compound; symmetry; case; functional; net unpaired spin on all hafnium atoms combined [electrons]; net unpaired spin on all oxygen atoms combined [electrons]; net unpaired spin on all strontium atoms combined [electrons]; net unpaired spin on all tantalum atoms combined [electrons]
monoclinic HfO2; P21/c; hafnium-site strontium next to hafnium-site tantalum, q = 0, S = 1/2, approximately C1 symmetry; HSE; -0.03; 1.01; 0.02; 0.00